According to rev-vdW-DF2//r²SCAN+rVV10, the etch step (*Si)2(*SiF)Si• + COF2(g) → (*Si)2(*SiF)SiF + COF(g) (the dangling bond taking F from COF2) on Si(100)(2×1)-F, one F atop each dimer atom (1.18 nm² surface cell) (remark: not checked against measurements) has an adsorption energy before reaction (negative if bound) of -0.34 eV, a reaction energy (from the separated reactants to the separated products) of -0.38 eV, a reaction energy (from the separated reactants to the adsorbed products, before desorption) of -0.65 eV and a desorption energy of the gaseous product of 0.28 eV. According to r²SCAN+rVV10, the etch step (*O)3SiF + COF2(g) → (*O)2SiF2 + *OCOF (COF2 breaking the Si-O back bond) on α-cristobalite SiO2(101) slab terminated with F at an areal density of 4.9 nm⁻² (1.63 nm² surface cell) (remark: not checked against measurements) has an adsorption energy before reaction (negative if bound) of -0.32 eV, a reaction energy (from the separated reactants to the product) of 0.15 eV and a reaction energy (from the separated reactants to the product, at the best site found) of 0.10 eV.